Simulation summary

r2SCAN+rVV10 predicts that KAs4O6Br (P6/mmm) has a nearest-neighbour bond length d(As–O) of 1.80 Å, a nearest-neighbour bond length d(K–O) of 3.07 Å and a nearest-neighbour bond length d(As–Br) of 3.55 Å.
r2SCAN with spin–orbit coupling gives n-type carriers in AgIn2AsTe2 (I-4m2) (remark: The undoped crystal's own electrons and holes change the coefficient by 10 μV/K or more up to 10¹⁸ per cm³ at 600 K and up to 10¹⁹ at 900 K, and the second set's often at heavier doping and lower temperature too. Those values hang on the gap, and on giving electrons and holes the same relaxation time. r2SCAN usually makes a gap too narrow. HSE06 gives these bands a gap of 0.34 eV) a maximum PF/τ at 300 K of 0.52 ×10¹⁰ W/(m K² s), a maximum PF/τ at 600 K of 2.7 ×10¹⁰ W/(m K² s) and a maximum PF/τ at 900 K of 10 ×10¹⁰ W/(m K² s).